Simulation summary

When InTeI (monoclinic, P21/c) is measured, the density is 5.07 g/cm³ (experimental density, not X-ray). According to r2SCAN+rVV10, trigonal InTeI in P3m1, #156 has a crystal density of 5.16 g/cm³, an E_hull (compound itself excluded from the hull) of 23 meV atom⁻¹ and a cohesive energy (E_coh) of 2.71 eV atom⁻¹. At the r²SCAN level, rhombohedral LuAuO2 in R-3m, #166 shows a magnetic moment of 0.00 Bohr magnetons per atom.